Simulation summary

Crystal & Space group & Case & Method & Result \\
\hline
TaMo$_{5}$ & P2/m, no. 10 & - & DFT-LDA & V/N 15.3 Å³ per atom \\
MnSiN$_{2}$ & Pna2$_{1}$, no. 33 & alternating spin-up and spin-down (001) planes & PBEsol+U & maximum spin magnetic moment on a single atom 4.472 μB \\
SnWO$_{5}$ & Pmc2$_{1}$, no. 26 & under biaxial strain of +3% in the (100) plane, other dimensions fixed & HSE06 hybrid DFT & calculated minimum direct band gap 4.249 eV \\
W2GeSiO8 & I-4 & - & SevenNet-l3i5 (machine-learned potential) & C44 61.70 GPa; Poisson's ratio ν$_{H}$ in the Hill approximation 0.372; v$_{L}$ (polycrystal) 6.432 km s⁻¹; polycrystalline transverse sound velocity 2.903 km s⁻¹; Debye temperature from elastic constants 448.5 K \\